When Sc₄Ba₃O₉ (space group R-3c, rhombohedral) is calculated with DFT (r2SCAN), the ρ_calc is 5.30 g/cm3 and the cohesive energy of the solid is 6.51 eV per atom. We ran DFT (r2SCAN) on Ti₂CSe (space group P6₃/mmc, hexagonal) and found that its compression modulus is 172 GPa. We ran r2SCAN+D4 on ScTe₅(010) surface (space group Cmcm, orthorhombic) and found that its electron work function is 5.25 eV. When In₂SiTe₆ (space group C2/c, monoclinic) is calculated with r2SCAN+rVV10, the net magnetic moment μ is 0.00 μB per atom. When CaLiAs (space group Pnma, orthorhombic) is calculated with Boltzmann equation in r2SCAN, the r2SCAN BTE coherent share of κ_lat at 300 K is 3.00 %, the ratio of largest to smallest principal lattice thermal conductivity at 300 K from the phonon Boltzmann equation at the r²SCAN level is 1.54, the lowest principal lattice thermal conductivity at 300 K from the phonon Boltzmann equation with r2SCAN force constants is 4.04 W/(m K), the mean phonon Γ/ω at 300 K (r2SCAN BTE) is 1.40 % and the mean κ_lat at T = 300 K obtained by solving the phonon Boltzmann equation with r2SCAN force constants is 5.30 W/(m K). When ScAlB₂O₆ (space group R-3, rhombohedral) is calculated with Boltzmann equation in r2SCAN, the r2SCAN BTE coherent share of κ_lat at 300 K is 1.79 %, the maximum-to-minimum directional phonon thermal conductivity ratio at 300 K from the r²SCAN functional is 1.15, the smallest principal value of the lattice thermal conductivity tensor at 300 K calculated with the r²SCAN functional is 19.79 W/(m K), the mean phonon Γ/ω (r2SCAN, 300 K) is 0.8 % and the mean κ_lat at T = 300 K obtained by solving the phonon Boltzmann equation with r2SCAN force constants is 21.80 W/(m K). When LiGe₃SbSe₅ (space group R3m, rhombohedral) is calculated with r2SCAN+rVV10, the volume per atom is 22.8 Å^3/atom. When calcium metavanadate(110) surface (space group C2/m, monoclinic) is calculated with DFT (r2SCAN), the surface energy per unit area is 0.58 J m-2. We ran DFT (r2SCAN) on ZnNi₇As₂ (space group I4/mmm, tetragonal) and found that its volume per atom is 12.3 Å^3/atom. We ran DFT (r2SCAN) on ZrSc₂O₅(011) surface (space group Cmcm, orthorhombic) and found that its surface energy per unit area is 1.12 J m-2. We ran DFT (r2SCAN) on PbKBP₂O₈ (space group Cc, monoclinic) and found that its net magnetic moment μ is 0.00 μB per atom. When La6ZnSi2 (space group Ama2) is calculated with DFT (r2SCAN), the net magnetic moment μ is 0.00 μB per atom. When 2H-CuAlO2 (space group P63/mmc) is calculated with DD-r2SCANH with spin-orbit coupling, the DD-r²SCANH direct–fundamental gap difference E_g,dir − E_g is 0.44 eV. When NiMg₃O₄ (space group Pm-3m, cubic) (temperature: 600, mass of: Ni, mass: 24.3) is calculated with Boltzmann equation in r2SCAN+U, with Ni's mass set to 24.3, the mean relative phonon linewidth at 600 K (BTE, r2SCAN+U, one element's mass changed) is 1.83 %, the fraction of κ_L due to wave-like tunneling at 600 K from the r2SCAN+U Boltzmann transport equation with one element's atomic mass altered is 5.01 %, the τ_4ph⁻¹/τ_tot⁻¹ of heat-carrying modes (600 K, BTE, r²SCAN+U, modified mass for one element) is 17.1 % and the phonon mean free path at 50% cumulative lattice thermal conductivity at 600 K (BTE, r2SCAN+U, one element's mass changed) is 26.2 nm. We ran DFT-PBEsol on GaVTiN (space group P6₃mc, hexagonal) and found that its ρ_calc is 6.33 g/cm3, its energy relative to the most stable decomposition products is 8 meV per atom and its Fermi-level density of states is 0.57 per eV per atom. We ran r2SCAN+rVV10 on SrP₆N₁₂H₄ (space group Fmm2, orthorhombic) and found that its formation energy from the elements is -0.73 eV per atom. When VLi₂F₄ (space group Imma, orthorhombic) is calculated with Boltzmann equation in r2SCAN+U, the coherence fraction κ_C/κ_L at 300 K (r2SCAN+U, BTE) is 10.14 % and the average phonon linewidth-to-frequency ratio at 300 K from the Boltzmann transport equation with r2SCAN+U is 4.56 %. When Sc₈N₅(0001) surface (space group R-3m, rhombohedral) is calculated with DFT (r2SCAN), the electron work function is 4.54 eV. When olivine-type SnMg₂S₄ is calculated with DFT (r2SCAN), the a-axis lattice thermal conductivity at 300 K (r2SCAN, phonon BTE) is 1.91 W/(m K), the component of the lattice thermal conductivity tensor along b at 300 K (DFT-r2SCAN, BTE) is 2.85 W/(m K), the lattice thermal conductivity κ_L in the c direction at 300 K from the phonon BTE with the r2SCAN functional is 3.47 W/(m K), the phonon mean free path at which the normalized cumulative κ_L reaches 0.5 (BTE with r2SCAN, T = 300 K) is 32.6 nm, the r2SCAN-BTE orientationally averaged lattice thermal conductivity at 300 K in the isotopically pure limit is 2.79 W/(m K) and the four-phonon scattering fraction for heat-carrying modes at 300 K from the Boltzmann transport equation with r2SCAN is 6.2 %. When orthorhombic perovskite terbium scandate is calculated with hybrid DFT (HSE06), the ρ_calc is 6.81 g/cm3 and the energy relative to the most stable decomposition products is 19 meV per atom. When Al₂Zn₃Ag₄ (space group P-1, triclinic) is calculated with DFT (r2SCAN), the ρ_calc is 8.02 g/cm3, the energy relative to the most stable decomposition products is 12 meV per atom, the cohesive energy of the solid is 2.60 eV per atom and the Fermi-level density of states is 0.21 per eV per atom. When In₂Bi₂Te₅ (space group P-3m1, trigonal) is calculated with r2SCAN+rVV10, from the optical spectrum, the ω_p,intra is 2.30 eV. When K₂SiN₂ (space group Ibam, orthorhombic) (temperature: 300, mass of: K, mass: 220.0) is calculated with Boltzmann equation in r2SCAN, with K's mass set to 220, the coherence fraction κ_C/(κ_P + κ_C) at 300 K from r2SCAN BTE calculations with one element's mass modified is 1.62 %, the r2SCAN BTE 4ph share of heat-carrying phonon scattering at T = 300 K with mass substitution on one element is 11.3 %, the mean free path above which phonons carry half of the heat at 300 K (Boltzmann transport equation, r²SCAN, altered mass for one element) is 26.9 nm, the κ_ph,a (300 K, r2SCAN BTE, modified mass for one atomic species) is 0.79 W/(m K), the b-axis lattice thermal conductivity at 300 K (BTE, r2SCAN) with the atomic mass of one element changed is 0.61 W/(m K) and the lattice thermal conductivity along the c axis at 300 K (BTE, r2SCAN, one element's mass modified) is 29.95 W/(m K). When Fe₂Mn₅ (space group C2/c, monoclinic) is calculated with DFT (r2SCAN), the formation energy from the elements is 0.08 eV per atom. When SrHfB₂O₆ (space group R-3, rhombohedral) is calculated with PBE0, the volume per atom is 12.2 Å^3/atom. We ran Meep, on r2SCAN with the gap of G0W0@r2SCAN on GeSiS3 (space group P21/c) (gap: G0W0, wavelength: 193, period: 100, width: 30, height: 150) and found that its polarization extinction ratio (PER) of the wire grid at 193 nm is 36.1 dB and its wire-grid polarizer transmittance at 193 nm is 22 %. We ran DFT (r2SCAN) on Sc₂Ba₂O₅ (space group Ima2, orthorhombic) and found that its net magnetic moment μ is 0.00 μB per atom. When ZnMgSi₂Sb₄ (space group I-4, tetragonal) is calculated with phonons at Γ and the response to a field (r2SCAN), the ε_static as supplied to AMSET is 14.0 and the effective PO phonon energy ħω_PO is 29 meV. When NiAsO₃ (space group P-31m, trigonal) is calculated with r2SCAN+U with independent particles and r2SCAN+U's gap, the electronic contribution to the relative permittivity at the independent-particle level is 4.30, the linear absorption coefficient at a wavelength of 589 nm is 0.00 per μm and the theoretical maximum solar cell efficiency for a film 30 nm thick is 1.27 %. When alpha-sodium ferrite is calculated with harmonic phonons in HSE06 (as a correction to r2SCAN's, with PBEsol+U's Born charges), the average phonon frequency (HSE06) is 325 cm-1, the vibrational zero-point energy (ZPE) with the HSE06 hybrid functional is 60.4 meV per atom, the lowest phonon frequency at cell-doubling wavevectors (HSE06, negative if imaginary) is 82 cm-1, the highest phonon wavenumber from the HSE06 hybrid functional is 589 cm-1 and the ⟨F⟩_Fe (HSE06) is 231.9 N/m. We ran DFT (r2SCAN) on AlZn₂AgS₄ (space group I-4, tetragonal) (temperature: 300) and found that its max. principal κ_L (300 K, BTE, r2SCAN) is 4.10 W/(m K), its r2SCAN-BTE orientationally averaged lattice thermal conductivity at 300 K in the isotopically pure limit is 3.88 W/(m K), its four-phonon scattering fraction for heat-carrying modes at 300 K from the Boltzmann transport equation with r2SCAN is 18.1 %, its phonon mean free path at which the normalized cumulative κ_L reaches 0.5 (BTE with r2SCAN, T = 300 K) is 136.4 nm, its a-axis lattice thermal conductivity at 300 K (r2SCAN, phonon BTE) is 4.10 W/(m K) and its component of the lattice thermal conductivity tensor along b at 300 K (DFT-r2SCAN, BTE) is 4.10 W/(m K). We ran Boltzmann equation in r2SCAN on n = 2 Ruddlesden–Popper Ti₂Sr₃O₇ and found that its r2SCAN BTE coherent share of κ_lat at 300 K is 17.42 %, its ratio of largest to smallest principal lattice thermal conductivity at 300 K from the phonon Boltzmann equation at the r²SCAN level is 1.95, its lowest principal lattice thermal conductivity at 300 K from the phonon Boltzmann equation with r2SCAN force constants is 2.91 W/(m K), its mean phonon Γ/ω (r2SCAN, 300 K) is 4.2 % and its mean κ_lat at T = 300 K obtained by solving the phonon Boltzmann equation with r2SCAN force constants is 4.76 W/(m K).